low-density a-InGaZnO4 (ρ = 5.53 g/cm³), O atom (neighbours Ga at 1.82 Å (which has 4 O), Zn at 1.89 Å (4 O), Zn at 1.90 Å (5 O)), quenched, defect-free, sample ID 6, 1 eV broadening applied, energy calibrant: measured ZnO peak
functional: r²SCAN with half a core hole
remark: such values missed their lab check; a learned potential made the glass
onset of the O K-edge absorption (where the cross-section reaches 0.25 Mb): 532.72 eV
centroid of the O K-edge absorption (over 528 to 548 eV): 539.19 eV
peak energy of the O K-edge absorption (1st of 2 peaks): 536.8 eV
peak energy of the O K-edge absorption (2nd of 2 peaks): 543.5 eV